Calculated properties

C5 Hf5 Ti1 (C2/m) by anisotropic Eliashberg theory in r²SCAN => anisotropic Migdal–Eliashberg critical temperature Tc calculated with r²SCAN 0.4 K
La6MoO12 (R-3) by Boltzmann equation in r²SCAN => ratio of coherence conductivity κc to total lattice thermal conductivity κL at 300 K (BTE with the r2SCAN functional) 14.02 %, lattice thermal conductivity anisotropy ratio κ_max/κ_min at 300 K (BTE, r2SCAN) 1.31, κ_lat along the lowest-conductivity axis (T = 300 K, r²SCAN) 2.81 W/(m K), mean relative phonon linewidth at 300 K (BTE, r2SCAN) 3.29 %, average lattice thermal conductivity at 300 K from the Boltzmann transport equation with r2SCAN 3.11 W/(m K)